Simulation summary

formula	space group	system	theory	remark	result
two-dimensional SnSe monolayer with the SnS-type lattice	-	under +4% uniaxial strain along the zigzag direction, armchair lattice constant fixed, relaxed from a polar initial structure	LDA	not checked against measurements; the polar form is unstable; another form is lower than the polar one	lattice constant along the armchair direction 4.197 Å; zigzag-direction cell parameter 4.366 Å; height difference h between the uppermost and lowermost atomic planes 2.67 Å; metal off-centring along the armchair axis 0.120 Å; 2D polarisation P_∥ parallel to the layer 106 pC/m; Z_eff per metal atom over its polar displacement 5.0 e
a 3-atom Sb cluster on α-cristobalite SiO2(101) with 4.9 single silanols per nm²	-	unreacted with the surface	r2SCAN+rVV10	this method missed its lab check; the flat form isn't level	energy of the heaped or upright form less the flat-lying form 0.10 eV
wet-etch step in which HF and H3O⁺ in water jointly break the Si-N bond of the SiCN cluster model Si(CH3)(OH)2-NHSiH3	-	3 extra explicit H2O, [preassociated etchant] = 1 M, associative mechanism	PBE0-D3(BJ)/SMD//B3LYP-D4	this method missed its lab check	G_rel of the reactant complex (RC) at 25 °C, with the infinitely separated reactants set to zero 2.4 kJ mol⁻¹; ΔG_TS1 vs. isolated reactants (Si–F bond making plus 2 H transfers, T = 25 °C) 25.5 kJ mol⁻¹; ΔG for forming the first intermediate, an adduct, from the separate reactants at 25 °C -6.1 kJ mol⁻¹; ΔG(separated reactants → adduct Int2) at 25 °C 0.2 kJ mol⁻¹; G(product complex) − G(separated reactants) at 25 °C -68.1 kJ mol⁻¹
rutile TiO2	P42/mnm	interstitial Si	r²SCAN	-	distance between Si and its nearest neighbor O in the +4 charge state 1.61 Å; distance between Si and its nearest neighbor O in the +3 charge state 1.62 Å
the reaction Ir(MeCp)(chd)(g) + 9/4 CH3OH(g) → Ir(s) + 6 C2H4(g) + 9/4 CO(g)	-	chd: 1,3-cyclohexadiene	optB88-vdW//rev-vdW-DF2	this method missed its lab check, putting depositions too far uphill	ZPE-uncorrected reaction energy (electronic energies only) 3.64 eV; Δ_rG at 200 °C, p_i = 1 bar for every gas -0.86 eV; Δ_rG at 300 °C, p_i = 1 bar for every gas -1.69 eV; Δ_rG at 400 °C, p_i = 1 bar for every gas -2.52 eV
otherwise clean pseudomorphic Si0.5Ge0.5(001)-2×1 on Si (−2.0% in-plane strain)	-	reaction SiH2CH3* → SiH(CH3)* + H* (decomposition of an adsorbed fragment; the group's H moves to a surface Si atom that is three or more bonds from its site, and its Si atom bonds to a surface Ge atom that is two bonds from its site) at the two atoms of one dimer (Si-SiH2CH3 and Si-H), 2.36 nm² slab cell	r2SCAN+rVV10	not checked against measurements; a state with two lone dangling bonds may have a lower, spin-polarized form; one random arrangement of the alloy	reaction energy, E(products) − E(reactants) -0.30 eV
polar orthorhombic (Pca21) HfO2 with Si on 6.25% of the cation sites	-	(111) film at -1% biaxial strain, one quasi-random Hf30Si2O64 cell, uniform polarization reversal with oxygen crossing the cation planes, through Pbcm	r2SCAN+rVV10	-	volume per cation at the transition state 32.12 Å^3; calculated band gap (at the transition state) 4.7 eV
InGaZnO4 (R3m) doped with tin to 7.7×10²⁰ atoms/cm³ (6.25% of the gallium sites)	-	host crystal with unmixed Ga and Zn layers at its undoped r2SCAN lattice constants, regularly spaced neutral dopants, without spin-orbit effects	TASK on r2SCAN geometries	not checked against measurements	v_doped/v_undoped (band velocity at the Fermi surface, supercell folding corrected) 1; unfolded spectral weight at the Fermi wave vector k_F 87 %; fraction of the band's weight on tin at the Fermi surface 7.4 %; projected weight of the undoped band on the atom to be replaced, at the Fermi surface 1.1 %
Zr-doped monoclinic (P21/c) HfO2 with 50% of the cation sites substituted, the dopants filling adjacent cation planes in turn, normal to the polar phase's c axis	-	Hf16Zr16O64 supercell, zero stress	r2SCAN+rVV10	-	mean q_B(Zr) 2.68 e; mean q_B(Hf) 2.72 e; mean q_B(O) -1.35 e
third intermediate in the aqueous cleavage of the Si-N bond of SiF3-N(SiH3)2 (a cluster model of silicon nitride) by HF with H3PO4	-	3 further explicit waters, etchant at 1 mol/L, its parts already together, associative path; at this point: adduct	B3LYP-D4/C-PCM	-	d(Si–N) for the bond to the leaving group 1.980 Å; internuclear separation R(Si–O) of the new bond 1.834 Å; angle of the new bond relative to the bond to the leaving group 87 °
gas-phase reaction Ge(OMe)4 + H2S → Ge(OMe)3(SH) + MeOH	-	-	transition-state theory on CCSD(T)//PBE0-D3(BJ)	not checked against measurements; the barrier from the reactants' complex may be much higher	base-10 logarithm of the per-molecule reaction rate in s⁻¹ at 200 °C and p(co-reactant) = 100 Pa -7.0; base-10 logarithm of the per-molecule reaction rate in s⁻¹ at 300 °C and p(co-reactant) = 100 Pa -5.4; base-10 logarithm of the per-molecule reaction rate in s⁻¹ at 400 °C and p(co-reactant) = 100 Pa -4.2
amorphous indium gallium oxide with an atomic In:Ga ratio of 2:1	-	O atom (neighbours Ga at 1.89 Å (which has 4 O), Ga at 1.94 Å (4 O), In at 2.39 Å (6 O); 3.24 Å from the defect) at an O vacancy (charge 0; the missing O was bonded to 1 In and 2 Ga; nearest metals In at 1.7 Å, Ga at 1.8 Å, Ga at 2.5 Å, Ga at 3.3 Å and In at 3.4 Å)	HSE06 on r2SCAN geometries	such values missed their lab check; a learned potential made the glass; includes a lasting rearrangement of the glass	¹⁷O quadrupole coupling C_Q (eQV_zz/h) -4.43 MHz; quadrupole asymmetry parameter η 0.82
InGaZnO4 (amorphous)	-	O atom (bonded to 1 In, 2 Ga and 1 Zn; 3.67 Å from the defect) at an O vacancy holding two H (charge 0; as two H on metals; the missing O was bonded to 2 Ga and 1 Zn; nearest metals Ga at 1.9 Å, Zn at 2.1 Å, Ga at 2.5 Å, Ga at 3.1 Å and Zn at 3.4 Å)	r²SCAN	such values missed their lab check; a learned potential made the glass	¹⁷O quadrupole coupling C_Q (eQV_zz/h) -3.14 MHz; quadrupole asymmetry parameter η 0.54
the gas-phase reaction HfCpCl3 + Si(OH)2(OSiH3)2 → Hf(OSi(OH)(OSiH3)2)Cl3 + CpH	-	second reactant: a molecular model of a geminal silanol; surface modeled: silica	r2SCAN-D4//ωB97X-D3(BJ)	not checked against measurements; another of the model's groups binds in the highest saddle, which may lie too low; part of the path wasn't followed, so the barrier may be higher	enthalpic barrier at 298 K from infinitely separated reactants along the singlet reaction path 24.8 kJ mol⁻¹
beta-silicon nitride	-	phosphorus-on-silicon substitution adjacent to a titanium-on-silicon substitution, C1-symmetric defect with net charge 0	HSE06 at r2SCAN's lattice	-	shortest P–N bond length at the defect 1.583 Å
the aqueous cleavage of the Si-H bond of SiH(SiH3)2-H (a cluster model of silicon) by water	-	4 further explicit waters, in pure water, associative path	DLPNO-CCSD(T)/CBS//B3LYP-D4 plus ωB97M-V/SMD solvation	this method missed its lab check; the change with temperature is unreliable	log10 of the pseudo-first-order Eyring rate constant per bond in s⁻¹ at 80 °C in pure water -9.6; log10 of the pseudo-first-order Eyring rate constant per bond in s⁻¹ at 160 °C in pure water -7.2
aqueous cleavage of the Si-O bond of Si(CH2NH2)(OH)2-OSiH3 (a cluster model of a low-k film or a silane's monolayer) by water	-	model with 3 extra explicit waters, reacting associatively in pure water	r2SCAN-D4/SMD//B3LYP-D4	this method missed its lab check	largest free energy barrier at 25 °C measured from the reactants or any preceding minimum 52.5 kJ mol⁻¹; log10 of the pseudo-first-order Eyring rate constant per bond in s⁻¹ at 25 °C in pure water 3.6
gas-phase reaction GaMe2(StBu) → GaMe2 + StBu	-	-	a collision-limit estimate on ωB97M-V//PBE0-D3(BJ)	not checked against measurements	log10 k_∞ (s⁻¹), upper bound, 200 °C -19.4; log10 k_∞ (s⁻¹), upper bound, 300 °C -12.6; log10 k_∞ (s⁻¹), upper bound, 400 °C -7.9
gaseous GeBr2I⁻	-	singlet, anion of: dibromoiodogermyl radical	ωB97X-D3(BJ)	-	distance from the germanium centre to a ligand bromine atom 2.439 Å; d(Ge–I) 2.649 Å; bromine–germanium–bromine angle 97 °; smallest bromine–germanium–iodine angle 97 °; largest angle subtended at Ge by Br and I 98 °
unsupported (11-20) slab of corundum-type α-Al2O3 (space group R-3c) containing 6 cation layers	-	both surfaces with 2 × (2 F in place of one O) per 36 Å² cell each, indexed to a 4.8 Å × 4.8 Å × 13.0 Å cell	r2SCAN+rVV10	not checked against measurements	average bond length d_avg of surface O coordinated to 3 metal atoms 1.82 Å; average Bader charge on surface O atoms bonded to 3 cations -1.63 e; average bond length d_avg of surface O coordinated to 4 metal atoms 1.92 Å; average Bader charge on surface O atoms bonded to 4 cations -1.67 e
amorphous In-Ga-Zn oxide (In:Ga:Zn = 2:1:2)	-	In atom (neighbours O at 2.04, 2.08, 2.13, 2.16 and 2.18 Å; nearest metal Zn at 3.01 Å; 4.5 Å from the defect) at interstitial H (charge 0; as H on metal; nearest metals Zn at 1.7 Å, Ga at 3.0 Å, Zn at 3.4 Å, In at 3.4 Å and In at 3.5 Å)	LAK on r2SCAN geometries	a learned potential made the glass; the structure isn't a minimum in HSE06; the isotropic part lacks core polarization; this form is never the stable one in HSE06	a_iso(¹¹⁵In) -34.0 MHz; principal hyperfine parameter A_ii of ¹¹⁵In (smallest in magnitude) -30.9 MHz; principal value of A(¹¹⁵In) with the second-largest magnitude -35.1 MHz; ¹¹⁵In hyperfine interaction along the principal axis of strongest coupling -36.0 MHz
Al(CH3CH(CH3)O)(C2H5)* → Al(C2H5)* + CH3CH(CH3)O* on the Al-terminated Al3Ti(110) surface	-	-	harmonic transition-state theory on r2SCAN+rVV10//rev-vdW-DF2	the same calculation in rev-vdW-DF2 missed its lab check on barriers; the saddle has no imaginary mode on a rigid slab	log10 k_fwd (s⁻¹) at 200 °C 6.6; log10 k_fwd (s⁻¹) at 300 °C 7.6; log10 k_fwd (s⁻¹) at 400 °C 8.3; log10 of the reverse rate constant in s⁻¹ at 300 °C, per site at unit coverages 10.3
Lu-doped wurtzite Al0.67Sc0.33N with Lu on 12.5% of cation sites	-	stress-free, single Al26Sc16Lu6N48 special quasirandom structure, collective polarization reversal through the hexagonal-BN-like intermediate	LDA	not checked against measurements	energy barrier to polarisation reversal, ΔE_b 34.9 meV per formula unit; energy of the polarization-reversed state with respect to the starting state, for a fixed dopant arrangement 4.8 meV per formula unit; spontaneous polarization P_s (half the switched charge along c) 88.6 μC cm⁻²
isolated Ir⁰–Ir⁰ atom pair	-	lowest potential curve found, separated-atom asymptote set to zero	scalar-relativistic PBE0	not checked against measurements	pair interaction energy at an interatomic distance of 1 Å 307.3 eV